Calculated properties

* BaSnO3 (space group P63/mmc): HSE06 calculated bandgap energy 3.59 eV; vs experiment: BaSnO3 (perovskite, Pm-3m): band gap = 3.0 eV (approximate)
* CsZnInTe3 (space group C2/c): HSE06 calculated bandgap energy 2.22 eV